1. monoclinic TaTi2W3Al2 (C2, #5): PET-OMat-S (machine-learned potential) E_form -0.14 eV/atom